Simulation summary

| Compound | Symmetry | Case | Theory | Result |
|---|---|---|---|---|
| M-fergusonite lutetium orthoniobate | - | strontium dopant on a lutetium site (Sr_Lu), 1 in 4 | DFT (r2SCAN) | lattice parameter a 7.471 Å; cell parameter along the b axis 10.96 Å; lattice constant c 5.264 Å; mean distance between the dopant and its 8 nearest neighbours 2.499 Å; relative variation of the volume per atom 4.269 % |
| HfRhAs(10-10) slab | No. 189 | 22.9 Å film | DFT (PBEsol) | vacuum work function 3.75 eV |